Computed values

r2SCAN run on Ca2PdPt3Zn4 (P-4m2, tetragonal) finished: N(E_F) including spin-orbit coupling = 0.32 per eV per atom
r2SCAN run on Fe3Pt4Ga (Pmmm, orthorhombic) finished: number of electrons in occupied 3d states per Fe atom = 6.5, barycentre of the filled part of the Fe 3d band referenced to the Fermi energy = -3.50 eV, number of electrons in occupied 5d states per Pt atom = 9.0, barycentre of the filled part of the Pt 5d band referenced to the Fermi energy = -3.94 eV, number of electrons in occupied 4s states per Ga atom = 1.3, barycentre of the filled part of the Ga 4s band referenced to the Fermi energy = -7.38 eV
r2SCAN run on Ca3Ni2P3 (Cmcm, orthorhombic) finished: CIE L* = 68, CIELAB a* = 3, colour coordinate b* = -2, metric chroma C*_ab = 3
r2SCAN+rVV10 run on Cs2SiTe4 (C2/m, monoclinic) finished: average atomic basin volume of cesium from Bader analysis = 41.2 Å3, average atomic basin volume of silicon from Bader analysis = 15.6 Å3, average atomic basin volume of tellurium from Bader analysis = 49.7 Å3